Simulation summary

Crystal	Space group	Functional	Hyperbolic bandwidth [eV]	Average interband dielectric loss factor ε″ over the 800–2500 nm band
Al1 Pt5 Zn4	No. 123	r2SCAN	0.00	17